Simulation summary

Task: estimate the r2SCAN result for FeNbO4 (space group C2/m, No. 12).
Answer: mass density 4.62 g/cm3, ΔE vs. competing phases -4 meV atom⁻¹ and atomisation energy per atom 6.14 eV/atom

Task: estimate the r2SCAN result for Co6NS8 (space group Cm, No. 8) (spin-paired calculation).
Answer: mass density 4.98 g/cm3, atomisation energy per atom 4.08 eV/atom and electronic density of states at the Fermi level N(EF) 0.607 per eV per atom

Q: What does r2SCAN give for HeCu48Ge18 (space group P1, No. 1) (spin-paired calculation)?
A: The mass density is 8.35 g/cm3, the atomisation energy per atom is 3.75 eV/atom and the electronic density of states at the Fermi level N(EF) is 0.282 per eV per atom.

Q: What does r2SCAN give for Li2SrSnO4 (space group I-42m)?
A: The mass density is 4.65 g/cm3, the ΔE vs. competing phases is 48 meV atom⁻¹ and the atomisation energy per atom is 4.71 eV/atom.